First-principles data

We ran r2SCAN-D4//ωB97X-D3(BJ) on the gas-phase abstraction Ni(EtCp)2 + OH → Ni(cyclo[C(CHCH3)CHCHCHCH])(EtCp) + H2O (remark: the same calculation in ωB97M-V missed its lab check on transition metals' reaction enthalpies) and found that its heat of reaction ΔH at 298 K is -161.1 kJ mol⁻¹.
We ran PBE0-D3(BJ)//ωB97X-D3(BJ) on Zn(C₂H₅)₂ + SiH₄ → Zn(C₂H₅)(SiH₃) + C₂H₆ (silylation, gas phase) (remark: not checked against measurements) and found that its heat of reaction ΔH at 298 K is -55.9 kJ mol⁻¹.
When the gas-phase protolysis RuF5 + N2H4 → Ru(NH2NH)F4 + HF is calculated with ωB97M-V//ωB97X-D3(BJ) (remark: this method missed its lab check on transition metals' reaction enthalpies; spin-contaminated), the heat of reaction ΔH at 298 K is -196.3 kJ mol⁻¹, the ΔG of reaction at 100 °C and 1 bar is -190.0 kJ mol⁻¹, the ΔG of reaction at 200 °C and 1 bar is -188.4 kJ mol⁻¹, the ΔG of reaction at 300 °C and 1 bar is -187.0 kJ mol⁻¹ and the ΔG of reaction at 400 °C and 1 bar is -185.9 kJ mol⁻¹.
When the gas-phase reaction CH3C(CH2)NH2 → CH2C(CH2)NH2 + H is calculated with ωB97M(2)//PBE0-D3(BJ) (remark: not checked against measurements), the ΔH_rxn at 298 K is 378.8 kJ mol⁻¹.
When the gas-phase reaction Ru(chd)(CO)2 + SiF(OH)(OSiH3)2 → RuH(OSiF(OSiH3)2)(chd)(CO)2 (second reactant: a molecular model of a silanol beside a fluoride; surface modeled: silica; chd: 1,3-cyclohexadiene) is calculated with PBE0-D3(BJ)//ωB97X-D3(BJ) (remark: not checked against measurements; the path may end in a higher isomer of the product), the heat of reaction ΔH at 298 K is -29.3 kJ mol⁻¹.
We ran PBE0-D3(BJ) on the gas-phase reaction Al(C2H5)2(MeCp) → Al(C2H5)2 + MeCp (remark: not checked against measurements) and found that its ΔH_rxn at 298 K is 319.7 kJ mol⁻¹ and its reaction entropy at 298 K and 1 bar is 206 J/(mol K).
When the gas-phase reaction Zr(N(CH3)2)3Cp → Zr(N(CH3)2)2Cp + N(CH3)2 is calculated with r2SCAN+rVV10//PBE0-D3(BJ) (remark: not checked against measurements), the ΔH_rxn at 298 K is 325.6 kJ mol⁻¹.
We ran PBE0-D3(BJ)//ωB97X-D3(BJ) on the gas-phase ligand exchange Co(CH2CHCH2)(CO)3 + BH3 → CoH(CO)3 + BH2CH2CHCH2 (remark: not checked against measurements) and found that its heat of reaction ΔH at 298 K is 41.1 kJ mol⁻¹.
When the gas-phase reaction LiCp + H2O → Li(OH) + CpH is calculated with ωB97M-V//PBE0-D3(BJ) (remark: not checked against measurements), the heat of reaction at 298 K (ΔH, negative if exothermic) is 83.5 kJ mol⁻¹, the ΔrG (298 K, 1 bar) is 77 kJ mol⁻¹, the ΔrG (500 K, 1 bar) is 72 kJ mol⁻¹ and the ΔrG (700 K, 1 bar) is 67 kJ mol⁻¹.
When the gas-phase insertion MoH2Cp2 + SiH2 → MoH(SiH3)Cp2 is calculated with r2SCAN-D4//ωB97X-D3(BJ) (remark: the same calculation in ωB97M-V missed its lab check on transition metals' reaction enthalpies), the heat of reaction ΔH at 298 K is -280.2 kJ mol⁻¹.
We ran r2SCAN-D4//PBE0-D3(BJ) on the gas-phase reaction NbI4 → NbI3 + I (remark: not checked against measurements) and found that its ΔH_rxn at 298 K is 278.4 kJ mol⁻¹.
When the gas-phase reaction SiCl3OCH3 → SiCl3OCH2 + H is calculated with optB88-vdW//PBE0-D3(BJ) (remark: not checked against measurements), the ΔH_rxn at 298 K is 404.1 kJ mol⁻¹.